Calculated properties

ZrTa3Si2Ge2Te4 (space group Fmm2)
functional: LDA (VWN)
remark: doubtful: it includes the strain energy of another functional's geometry
energy of mixing from ZrTa3Si4Te4 and ZrTa3Ge4Te4 in the I4mm structure: 4.202 meV/atom